cubic CoSi2 (cobalt disilicide) in Fm-3m, cubic, free-standing 1.84 nm thick (111) film, atomic layers: 18, termination: Si on Co (both surfaces), as-cut outer layer spacing: 0.77 Å, adsorbate: F (ordered, top surface), coverage: 8.2 atoms/nm², temperature: 300 K, current direction: [10-1] by RPBE on rescaled r2SCAN geometries (remark: not checked against measurements; partly reconstructed from the ideal cut) -> ballistic conductance per unit width at E − EF = -0.2 eV 17.5 G₀/nm, ballistic conductance per unit width at E − EF = -0.1 eV 16.9 G₀/nm, ballistic conductance per unit width at E − EF = +0.1 eV 15.3 G₀/nm, ballistic conductance per unit width at E − EF = +0.2 eV 14.0 G₀/nm
hexagonal MoP (molybdenum phosphide) in P-6m2, hexagonal, free-standing 1.75 nm thick (0001) film, 11 atomic layers, P-terminated on both sides, T = 300 K, transport along [1-100] by PBEsol on rescaled r2SCAN geometries (remark: not checked against measurements) -> ballistic Landauer conductance per width 11.9 G₀/nm, G_ballistic/A 0.530 ×10¹⁵ S/m², specific ballistic conductance (G/A) divided by its bulk value 0.856, CRTA conductivity divided by the bulk value at identical τ 0.524
cubic Nb (niobium) in Im-3m, cubic, free-standing 3.05 nm thick (110) film, 13 ML, T = 300 K, I ∥ [1-1-1] by PBEsol on rescaled r2SCAN geometries (remark: not checked against measurements) -> ballistic conductance per unit width at E − EF = -0.2 eV 64.1 G₀/nm, ballistic conductance per unit width at E − EF = -0.1 eV 63.6 G₀/nm, ballistic conductance per unit width at E − EF = +0.1 eV 55.6 G₀/nm, ballistic conductance per unit width at E − EF = +0.2 eV 52.1 G₀/nm
orthorhombic TiSi2 (titanium disilicide) in Fddd, orthorhombic, free-standing 0.43 nm thick (001) film, 2-atomic-layer slab, current in the [1-10] direction at 300 K, axes chosen so that a < b < c by PBEsol on rescaled r2SCAN geometries (remark: not checked against measurements) -> ballistic conductance per unit width at E − EF = -0.2 eV 3.97 G₀/nm, ballistic conductance per unit width at E − EF = -0.1 eV 4.41 G₀/nm, ballistic conductance per unit width at E − EF = +0.1 eV 4.51 G₀/nm, ballistic conductance per unit width at E − EF = +0.2 eV 4.20 G₀/nm
cubic Ir (iridium) in Fm-3m, cubic, free-standing 0.27 nm thick (110) film, 2 ML, T = 300 K, I ∥ [001] by PBEsol on rescaled r2SCAN geometries (remark: not checked against measurements) -> ballistic Landauer conductance per width 4.70 G₀/nm, G_ballistic/A 1.34 ×10¹⁵ S/m², specific ballistic conductance (G/A) divided by its bulk value 0.653, CRTA conductivity divided by the bulk value at identical τ 0.317
cubic Rh (rhodium) in Fm-3m, cubic, free-standing 1.32 nm thick (111) film, 6 ML, T = 300 K, I ∥ [1-21] by PBEsol on rescaled r2SCAN geometries (remark: not checked against measurements; functionals differ widely on its moments) -> ballistic conductance per unit width at E − EF = -0.2 eV 34.2 G₀/nm, ballistic conductance per unit width at E − EF = -0.1 eV 33.6 G₀/nm, ballistic conductance per unit width at E − EF = +0.1 eV 29.9 G₀/nm, ballistic conductance per unit width at E − EF = +0.2 eV 29.8 G₀/nm
tetragonal TaAs (tantalum arsenide) in I41md, tetragonal, free-standing 0.52 nm thick (100) film, 3 ML, T = 300 K, I ∥ [010] by r²SCAN (remark: not checked against measurements) -> ballistic Landauer conductance per width 2.64 G₀/nm, G_ballistic/A 0.396 ×10¹⁵ S/m², specific ballistic conductance (G/A) divided by its bulk value 9.70, CRTA conductivity divided by the bulk value at identical τ 4.69
hexagonal Ru (ruthenium) in P63/mmc, hexagonal, free-standing 0.64 nm thick (0001) film, slab of 3 atomic layers, ordered F adlayer (7.9 atoms/nm²) on the top surface, 300 K, transport along [1-100] by PBEsol on rescaled r2SCAN geometries (remark: not checked against measurements) -> ballistic conductance per unit width at E − EF = -0.2 eV 12.4 G₀/nm, ballistic conductance per unit width at E − EF = -0.1 eV 12.1 G₀/nm, ballistic conductance per unit width at E − EF = +0.1 eV 12.0 G₀/nm, ballistic conductance per unit width at E − EF = +0.2 eV 11.9 G₀/nm
cubic Al3Sc (scandium trialuminide) in Pm-3m, cubic, free-standing 1.88 nm thick (110) film, 13 atomic layers, Al-terminated on both sides, T = 300 K, transport along [1-10] by PBEsol on rescaled r2SCAN geometries (remark: not checked against measurements) -> ballistic Landauer conductance per width 10.1 G₀/nm, G_ballistic/A 0.417 ×10¹⁵ S/m², specific ballistic conductance (G/A) divided by its bulk value 0.724, CRTA conductivity divided by the bulk value at identical τ 0.433
RuAl in Pm-3m, free-standing 1.9 nm thick (110) film, 9 atomic layers, with 7.9 O atoms/nm² adsorbed in an ordered layer on the top face, 300 K, current along [1-10] by PBEsol on rescaled r2SCAN geometries (remark: not checked against measurements; functionals differ widely on its moments) -> ballistic conductance per unit width at E − EF = -0.2 eV 21.4 G₀/nm, ballistic conductance per unit width at E − EF = -0.1 eV 20.8 G₀/nm, ballistic conductance per unit width at E − EF = +0.1 eV 18.4 G₀/nm, ballistic conductance per unit width at E − EF = +0.2 eV 16.6 G₀/nm
cubic NiAl (nickel monoaluminide) in Pm-3m, cubic, free-standing 1.07 nm thick (111) film, conduction along [1-21] at 300 K, ordered array of 7.1 fluorine adatoms per nm² on the upper face of 13 atomic layers ending in aluminum on both sides by r²SCAN (remark: not checked against measurements) -> ballistic Landauer conductance per width 9.09 G₀/nm, G_ballistic/A 0.656 ×10¹⁵ S/m², specific ballistic conductance (G/A) divided by its bulk value 0.627, CRTA conductivity divided by the bulk value at identical τ 0.510, ballistic conductance relative to the clean film along the same crystal direction 0.967
ZrN in Fm-3m, free-standing 0.49 nm thick (110) film, 3 atomic layers, 300 K, current along [001] by r²SCAN (remark: not checked against measurements; magnetic here, unlike the bulk, perhaps spuriously) -> ballistic Landauer conductance per width 2.96 G₀/nm, G_ballistic/A 0.472 ×10¹⁵ S/m², specific ballistic conductance (G/A) divided by its bulk value 0.449, CRTA conductivity divided by the bulk value at identical τ 0.212, relative contribution of the majority spin channel to the total ballistic conductance 38 %